Simulation summary

Calculations on a bilayer of GaSe-type Ga2SSe (Se-Ga-Ga-S from the bottom) on GaSe-type Ga2SSe (S-Ga-Ga-Se from the bottom) in AbbA BaaB stacking (sites lettered from the bottom, anions in capitals) with optB86b-vdW (remark: not checked against measurements) yield an interlayer shear mode of rigid layers of 13.7 1/cm and an interlayer breathing frequency ωLB in the rigid-layer model of 27.8 1/cm.